Calculated properties

1. Ni$_4$FeMn$_5$ (space group P4/m): r²SCAN D(E) averaged from about 0.4 eV below to about 0.4 eV above E$_F$ 0.395 states/eV per atom, spin polarisation near the Fermi level -21.96 %, largest on-site spin moment 3.776 μB
2. Pt$_7$ZrGe$_2$ (space group I4/mmm): GGA-PBEsol B$_0$ 218 GPa
3. Ga$_4$N$_2$PAs (space group Cm), neutral N-on-P antisite defect, 32-atom cell, from the pure elements: PET-MAD-S 1.6 (machine-learned potential) E$_{form}$ -0.07 eV
4. MgZnGa2Al2O8 (space group Imm2): PBE0 theoretical max. energy gap near E$_F$ 6.154 eV, theoretical energy separation between the highest filled and lowest empty states 6.154 eV
5. Cd$_3$BeTe$_4$ (space group I$\bar{4}$2m): HSE theoretical bandgap energy 2.00 eV
6. stannite ZnCu$_2$GeS$_4$ (space group I$\bar{4}$2m), Ru atom occupying a Cu lattice site, 1 in 8: PBE0 theoretical max. energy gap near E$_F$ 1.771 eV, theoretical energy separation between the highest filled and lowest empty states 1.771 eV, total spin magnetic moment of the cell 3 μB, largest on-site spin moment 1.902 μB [experiment: undoped ZnCu2GeS4 (stannite, I-42m): band gap 2.25 eV (300 K, direct)]
7. AlGaAu$_2$Ca, (100) thin film, about 8 Å thick, with Zn for the outermost Al: r²SCAN D(E) averaged from about 0.2 eV below to about 0.2 eV above E$_F$ 0.506 states/eV per atom
8. SnMgRb$_2$Te$_4$ (space group I$\bar{4}$2m): HSE directionally averaged hole effective mass (harmonic mean) 0.716 m_0
9. SnAg$_2$BeS$_4$ (space group I$\bar{4}$), (100)-oriented surface, 11.3 Å film: HISS ionization energy 6.39 eV
10. ordered W$_{0.5}$Mo$_{0.5}$SeTe (space group Cm), nanosheet, 1 layer: GW (G0W0@r2SCAN) theoretical E$_g$^dir 1.986 eV
11. W$_2$Mo$_3$NbCN$_5$ (space group Pm): PET-MAD-S 1.6 (machine-learned potential) polycrystalline shear modulus in the Voigt-Reuss-Hill approximation 129.4 GPa, polycrystalline Young's modulus (Hill) 336.8 GPa, highest zone-center phonon frequency of the computed cell 569.1 1/cm, ΔH$_{mix}$ relative to NbW$_5$CN$_5$ (Pm) and NbMo$_5$CN$_5$ (Pm) -7.139 meV per atom, ν$_{VRH}$ 0.301, longitudinal acoustic velocity (polycrystalline average) 6.389 km/s
12. Sc$_7$Cl$_{12}$ (space group R$\bar{3}$), In atom occupying a Sc lattice site (6-fold site), 1 in 14: BLYP D(E) averaged from about 0.4 eV below to about 0.4 eV above E$_F$ 0.718 states/eV per atom
13. Zn$_4$Pd$_4$La$_3$ (space group C2/m): BLYP D(E) averaged from about 0.4 eV below to about 0.4 eV above E$_F$ 0.552 states/eV per atom
14. Pt$_3$ZrCa$_2$Ge$_4$ (space group P$\bar{4}$m2): LDA D(E) averaged from about 0.4 eV below to about 0.4 eV above E$_F$ 0.463 states/eV per atom
15. CuNaRbP (space group P2$_1$/m): GGA-PBEsol theoretical max. energy gap near E$_F$ 0.793 eV, theoretical energy separation between the highest filled and lowest empty states 0.793 eV
16. ordered Cd$_{0.5}$Hg$_{0.25}$Zn$_{0.25}$Se (space group Amm2), Al atom occupying a Cd lattice site, 1 in 8: HSE theoretical max. energy gap near E$_F$ 0.986 eV, theoretical energy separation between the highest filled and lowest empty states 0.000 eV